CsLi2AcF6 (space group Fm-3m) was studied in r2SCAN, where its net spin moment equals 0.00 μB/atom.
LuSbO₃ (space group R3̄) was studied in HSE06, where its calculated direct band gap equals 4.84 eV.
Cd₂PCl (space group I4̄2d) was studied in r²SCAN+rVV10, where its crystallographic density D_x equals 4.43 g/cc, its decomposition energy ΔE_d (compound minus competing phases) equals 61 meV/atom and its cohesive energy equals 2.45 eV per atom.
Within r2SCAN, Sr₂HoSbO₆ (space group P2₁/c) is found to have a formation enthalpy of -2.97 eV per atom.
Within r²SCAN+rVV10, Sc₃RhO₆ (space group C2/m) is found to have a net spin moment of 0.00 μB/atom.
NiNbTe₂ (space group Pmna) was studied in r²SCAN+rVV10, where its position of the highest-frequency line in the Nb-93 NQR spectrum equals 8.00 MHz.
Within r²SCAN+rVV10, RbSbBr₆ (space group C2/c) is found to have a V/N of 32.2 Å^3/atom.
Ca₂CuZn (space group P6₃/mmc) was studied in PBEsol, where its room-temperature resistivity equals 12.2 μΩ·cm.
Within anisotropic Eliashberg theory in PBEsol, ScO (space group Fm3̄m) is found to have a T_c obtained by solving the anisotropic Eliashberg equations of 18.3 K.
Cs₂PoSe₃ (space group Cm) was studied in r²SCAN, static, by perturbation theory, where its static Kurtz–Perry effective NLO coefficient d_KP equals 68.63 pm/V and its maximum co-polarised NLO coefficient d in the static limit equals 158.84 pm/V.
Zr₆TcAs₂ (space group P6̄2m) was studied in r2SCAN, where its r2SCAN square-wire resistivity ρ (w = 8 nm, T = 300 K) equals 78.1 μΩ·cm.
AuAlO2 (space group R-3m) was studied in r2SCAN, where its formation enthalpy equals -2.08 eV per atom.
WO₃ (space group Cc) was studied in HSE06, where its net spin moment equals 0.00 μB/atom.
LiCu₂ (space group P6̄2m) was studied in r2SCAN, where its V/N equals 11.8 Å^3/atom.
LaAgCd (space group P6̄2m) was studied in anisotropic Eliashberg theory in PBEsol, where its T_c obtained by solving the anisotropic Eliashberg equations equals 2.1 K.
LaThZn2 (space group P4/mmm) was studied in r2SCAN (remark: the magnetic order is undecided), where its net spin moment equals 0.04 μB/atom.
CaTh₂As₃ (space group Immm) was studied in r2SCAN, where its formation enthalpy equals -1.61 eV per atom.
Ga₂AsS₂ (space group P3̄m1) was studied in HSE06, where its calculated direct band gap equals 2.20 eV.
Within r²SCAN+rVV10, GaAlCl₄ (space group Pnna) is found to have a crystallographic density D_x of 2.52 g/cc, a decomposition energy ΔE_d (compound minus competing phases) of 30 meV/atom and a cohesive energy of 3.53 eV per atom.
Within r2SCAN, LuAl₃O₆ (space group R3) is found to have a crystallographic density D_x of 6.14 g/cc, a decomposition energy ΔE_d (compound minus competing phases) of 112 meV/atom and a cohesive energy of 6.58 eV per atom.
Within r²SCAN+rVV10, RbAuS₂ (space group P4/mbm) is found to have a static dielectric constant of 8.1.
Within r²SCAN+rVV10, PdZr2Se2S4 (space group C2/m) is found to have a formation enthalpy of -1.10 eV per atom.
Within r²SCAN, harmonic, LuPt (space group Pm3̄m) is found to have a frequency of the lowest-lying optic mode at the Brillouin-zone centre (r²SCAN, imaginary taken as negative) of 102 cm-1, a highest optical phonon frequency at the Gamma point calculated with r2SCAN without LO/TO splitting of 102 cm-1, an ω_min at cell-doubling q-points (r2SCAN, negative if imaginary) of 40 cm-1, a r2SCAN most negative phonon frequency (0 if no imaginary modes) of 0 cm-1, a maximum phonon wavenumber at the r2SCAN level of 151 cm-1 and an average phonon frequency ⟨ω⟩ calculated with r2SCAN of 83 cm-1.
La₂Pd₂I (space group C2/m) was studied in r2SCAN, where its formation enthalpy equals -1.04 eV per atom.